Computed values

| formula | space group | case | theory | remark | result |
|---|---|---|---|---|---|
| perovskite BaTiO3 with 1 Al_Ti and 1 Nb_Ti substitutions in 8 formula units | - | minimum-energy arrangement among those tried, cell and ions relaxed to zero stress, Cm, pseudocubic directions a ≤ b ≤ c, single-domain state, fixed cell, 0 K | r2SCAN+rVV10 with PBEsol's Born charges and ε∞ | this method missed its lab check; seems to include a switch that may be irreversible; the cell is polar, so this may be a frozen ferroelectric's response | permittivity between fields of ±1 MV/cm (along b) 121; polarization induced by 1 MV/cm (along b, in the stiffer sense) 5.60 μC/cm²; energy density stored at 1 MV/cm (along b, in the stiffer sense) 2.62 J/cm³; polarization induced by 1 MV/cm (along b, in the softer sense) 15.60 μC/cm²; energy density stored at 1 MV/cm (along b, in the softer sense) 6.17 J/cm³ |
| zinc-blende GaP | F-43m | Si on Ga's site next to a vacancy of P, charge +1, spin 1/2, about Cs symmetry, nucleus: Ga with 4 P at 2.36 to 2.37 Å, 7.66 Å from the atom with the most spin, mean of 2 alike | r2SCAN on HSE06 geometries | this charge is never the stable one | net spin on the atom (in its Voronoi cell) 0.010 electrons |